Computed values

DFT-r2SCAN predicts that AuIr₂Y₅ in I4/mcm has an Y 4d orbital occupancy per atom of 2.0, a centroid of the occupied Y 4d PDOS (EF = 0) of -2.19 eV, an Ir 5d orbital occupancy per atom of 8.1, a centroid of the occupied Ir 5d PDOS (EF = 0) of -2.77 eV, an Au 5d orbital occupancy per atom of 9.6 and a centroid of the occupied Au 5d PDOS (EF = 0) of -4.83 eV. DFT-r2SCAN gives MnPt₃Rh₁₂ in P4/mmm a Mn 3d orbital occupancy per atom of 5.5, a centroid of the occupied Mn 3d PDOS (EF = 0) of -2.92 eV, a Rh 4d orbital occupancy per atom of 8.2, a centroid of the occupied Rh 4d PDOS (EF = 0) of -2.94 eV, a Pt 5d orbital occupancy per atom of 8.8 and a centroid of the occupied Pt 5d PDOS (EF = 0) of -4.08 eV. r²SCAN+rVV10 predicts that C9H9NNaO7PS in P-1 has a N 2p orbital occupancy per atom of 3.2, a VBM-referenced center of mass of the occupied N 2p partial DOS of -6.77 eV, a H 1s orbital occupancy per atom of 0.7, a VBM-referenced center of mass of the occupied H 1s partial DOS of -6.28 eV, a S 3p orbital occupancy per atom of 3.9 and a VBM-referenced center of mass of the occupied S 3p partial DOS of -3.52 eV. DFT-r2SCAN predicts that CCe₄O₃ in R3̄m has an O 2p orbital occupancy per atom of 4.7 and a centroid of the occupied O 2p PDOS (EF = 0) of -5.39 eV.